First-principles data

- α-PbF2 (Pnma): r2SCAN+rVV10 enthalpy of formation -2.6 eV/atom [lab value: formation enthalpy = -664 kJ/mol (orthorhombic)]
- tetragonal FeAl3 (P42/mnm): PBE enthalpy of formation -0.3 eV/atom [lab value: FeAl3 (C2/m): formation enthalpy = -27 kcal/mol (298 K)]
- stannite Cu2ZnSiS4: r2SCAN enthalpy of formation -0.7 eV/atom
- hexagonal MoRhGe (P-62m): r2SCAN enthalpy of formation -0.2 eV/atom